DFT results

With harmonic transition-state theory on rev-vdW-DF2, we obtain for the reaction cyclo[CCCHCHCHCH]* → CHCHCHCCCH* on Si-terminated hexagonal MoSi2(10-11) (remark: this method missed its lab check on barriers) a log₁₀ of the backward rate constant k$_b$ (s⁻¹) at 300 °C of 2.6.
Calculations on Ca on Ga's site next to interstitial F in wurtzite GaN (P63mc) (charge -1, spin 1/2, about C1 symmetry, nucleus: Ga with 4 N at 1.95 to 2.04 Å and 1 F at 2.00 Å, 2.04 Å from the atom with the most spin) with PBEsol on HSE06 geometries yield a ⁶⁹Ga quadrupole coupling constant of 19.7 MHz and a spin density integrated over the atom's Voronoi cell of -0.003 electrons.
With HSE06 hybrid DFT, we obtain for a V_O + NH complex near the a-HfO$_2$/a-InGaZn$_4$O$_7$ interface (at a depth of 0.6 Å in amorphous InGaZn$_4$O$_7$ from interface 1) (remark: one site in one model; the passivant doesn't stay bonded at the defect) a total spin magnetisation in charge state +5 of 1 μ_B and a Hirshfeld spin on the main spin-bearing atom, N, q = +5 of 0.51 μ_B.
Calculations on SiH$_3$CH$_3$ on the Si-terminated PtSi(011) surface (axes b < a < c) with a precoverage of 5.1 F per nm² (A = 1.58 nm²) with r2SCAN+rVV10//rev-vdW-DF2 (remark: the same calculation in rev-vdW-DF2 missed its lab check on clean surfaces; it may split as it lands; it binds differently on the clean surface) yield a change in E$_{ads}$ with respect to the pristine surface (positive = less strongly bound) of -0.15 eV.
With PBEsol (partly with r2SCAN force constants) + T-matrix and Boltzmann transport, we obtain for a Ni$_\text{C}$ center in C (No. 227) (q = +2, without phonon-carrier scattering) (remark: the same calculation in r2SCAN missed its lab check on dopants that give free carriers; from a small supercell, whose images affect the defect strongly) a defect density required to reduce the lattice thermal conductivity by 10% at room temperature of 1.6e+18 cm^-3 and a defect density required to reduce the lattice thermal conductivity by 50% at room temperature of 2.5e+19 cm^-3.
Calculations on a Pb$_\text{Be}$ center in bromellite (BeO) (under the most favourable growth conditions for the dopant, Δμ_Pb = 0 eV and Δμ_Be = -3.46 eV relative to the elemental phases) with r2SCAN with HSE06 band edges (remark: not converged with the cell's size; an unsure finite-size correction; not checked against measurements) yield a formation energy at the VBM for charge state +2 of 0.22 eV, a formation energy at the VBM for charge state -3 of 32.25 eV and a formation energy at the VBM for charge state -4 of 41.09 eV.
With DD-r2SCAN, we obtain for the (V$_\text{Ga}$–C$_\text{As}$) defect complex in ZB GaAs (N↑ − N↓ equivalent to 0 μB at q = 0 and 1 μB at q = -1, higher-lying local minimum at q = -1) (remark: the same atoms are lower as another defect; the pair isn't bound at some charges; such values missed their lab check) an emission bandwidth at 0 K for hole capture by a center of charge -1 of 0.13 eV.
With ωB97M-V with measured sublimation enthalpies, we obtain for the reaction MoCp2Cl2(g) + 2 AlH3(N(CH3)3)(g) → Mo(s) + 2 AlCl(g) + 2 N(CH3)3(g) + 5/2 CH2CHCCH(g) + 3 H2(g) (remark: this method missed its lab check) a ΔH$_r$ at 298 K of 6.39 eV.
With HISS, we obtain for the (C$_\text{Si}$–C$_\text{Si}$) defect complex in beta-Si$_3$N$_4$ (No. 176) (N↑ − N↓ equivalent to 0 μB at q = 0 and 1 μB at q = -1, higher-lying local minimum at q = 0) (remark: one charge is never the lowest (negative U); the pair isn't bound at some charges; such values missed their lab check) a vertical emission energy for radiative electron capture at charge state 0 of 2.34 eV, a vertical optical transition energy for electron ionization at q = -1 of 4.34 eV, a classical (Franck-Condon) emission energy for radiative hole capture at charge -1 of 2.28 eV and an optical ionization energy (vertical) for hole detrapping from charge 0 of 4.29 eV.
With optB86b-vdW on r2SCAN geometries, we obtain for vacancy-mediated migration of Rh in WSi$_2$ (No. 139) (substitutional on the W site, paired with V_W) (remark: not checked against measurements; may not be converged with the cell's size) a solute–vacancy binding enthalpy at 0 K (positive when the pair is bound) of 0.25 eV.
With optB88-vdW//rev-vdW-DF2, we obtain for Al(Me-amd)Cl$_2$* on mixed Al/Sc-terminated Al$_3$Sc(111) (Me-amd: N,N'-dimethylacetamidinate) (remark: the same calculation in rev-vdW-DF2 missed its lab check on binding energies; a pose with a barely broken bond is lower; some starts fell apart, so it may be short-lived) a harmonic Gibbs free energy of adsorption at 10 Pa and 200 °C of -0.10 eV and a harmonic Gibbs free energy of adsorption at 10 Pa and 300 °C of 0.19 eV.
With r2SCAN meta-GGA, we obtain for diffusion of the Mn$_\text{Ag}$-V$_\text{Ag}$ complex in fcc Ag (path: the lowest for long-range travel) (remark: a rival form or path lies close; the same calculation in PBEsol missed its lab check) a migration volume ΔV$_m$ = ∂E$_m$/∂P of 3.3 Å³, a strain derivative of the migration barrier for biaxial strain in the (111) plane (tensile positive), minimum over orientations of -28 meV/%, a rate of change of the diffusion barrier with equibiaxial tensile strain in the (111) plane, highest value over orientations of -18 meV/%, a lowest (signed) strain coefficient of the migration energy among orientations, under uniaxial tension along [100] of -51 meV/% and a (∂E$_m$/∂ε)_max over orientations, uniaxial stress along [100], tension positive of 21 meV/%.